crystal, symmetry, system, theory, calculated band-gap energy [eV]
SbTeSe3, "P21/m, monoclinic", at 6 GPa, hybrid DFT (HSE06), 0.0